Q: What does LAK + Boltzmann transport with a constant mean free path give for PdYGe in Imm2 (r2SCAN structure, axes a < c < b) (remark: the same calculation in r2SCAN missed its lab check; so anisotropic that a polycrystal's value can lie far from the mean)?
A: The apparent carrier concentration from the magnitude of the mean Hall coefficient at 295 K is 1.21 ×10²² cm⁻³ and the Hall mobility per nm of mean free path at 295 K is 1.97 cm2/V·s.

Task: estimate the r²SCAN with spin–orbit coupling + Boltzmann transport with a constant mean free path result for D019 MoRh3 in P63/mmc (r2SCAN structure) (remark: the same calculation in r2SCAN missed its lab check).
Answer: apparent carrier concentration from the magnitude of the mean Hall coefficient at 295 K 6.79 ×10²² cm⁻³ and Hall mobility per nm of mean free path at 295 K 1.01 cm2/V·s

Task: estimate the HSE06 + Boltzmann transport with a constant mean free path result for B32 ZnLi (r2SCAN structure) (remark: the same calculation in r2SCAN missed its lab check).
Answer: apparent carrier concentration from the magnitude of the mean Hall coefficient at 295 K 12.2 ×10²² cm⁻³ and Hall mobility per nm of mean free path at 295 K 0.611 cm2/V·s

Q: What does r²SCAN with spin–orbit coupling + Boltzmann transport with a constant mean free path give for Mg5In2 in Ibam (r2SCAN structure, axes c < a < b) (remark: the same calculation in r2SCAN missed its lab check)?
A: The apparent carrier concentration from the magnitude of the mean Hall coefficient at 295 K is 6.60 ×10²² cm⁻³ and the Hall mobility per nm of mean free path at 295 K is 0.587 cm2/V·s.